First-principles data

Formula  Symmetry  System  Functional  Remark  Result  measured
tetragonal NiCuAl  I4mm, #107  -  LDA  doubtful: it includes the strain energy of another functional's geometry  heat of formation -0.37 eV atom⁻¹  -
rock-salt TiN  Fm-3m, #225  niobium atom occupying a titanium lattice site (Nb_Ti), 12.5% Nb-doped  r²SCAN  -  unit-cell edge length a 4.264 angstrom; average distance from the dopant site to its 6 nearest neighbors 2.165 angstrom; volume change per atom 1.691 %  -
trigonal MgZnSe2  P3m1, #156  (11-20)-oriented surface, film 8.2 angstroms in thickness  LDA  -  ionization energy 6.24 eV  -
rock-salt PbS  -  (001)-oriented surface, film 14.8 angstroms in thickness  GGA-PBEsol  -  EA 3.63 eV  PbS (Fm-3m): electron affinity 4.6 eV (300 K)